Calculations on Fe$_\text{V}$ in V$_{2}$MgP$_{2}$O$_{10}$ [C2/m] (1/6 substitution) with HSEsol (remark: doubtful) yield a theoretical max. energy gap near E$_{F}$ of 1.656 eV.
Calculations on PtBr$_{2}$I$_{2}$ [Cmmm] with HSE06+D3 yield a theoretical max. energy gap near E$_{F}$ of 1.181 eV and a theoretical E$_{gap}$ (HOMO-LUMO) of 1.181 eV.